- I4/mcm CoSn2(110) on P63/mmc Be(10-11): r2SCAN+rVV10 W_sep 1.90 J/m^2, minimum interfacial distance 2.16 Å, work function difference (CoSn2 minus Be) -0.672 eV
- perovskite calcium stannate (001)/cubic barium stannate (110): r2SCAN+rVV10 W_sep 3.12 J/m^2, minimum interfacial distance 2.04 Å, interfacial dipole -0.0253 eV
- β-ThCl4(001)/orthorhombic Ba3P4(110): r2SCAN+rVV10 W_sep 0.714 J/m^2, minimum interfacial distance 2.67 Å, interfacial dipole 1.46 eV
- Fm-3m Ag(100) on Fm-3m HfC(100): r2SCAN+rVV10 W_sep 1.72 J/m^2, minimum interfacial distance 2.31 Å, work function difference (Ag minus HfC) 0.0800 eV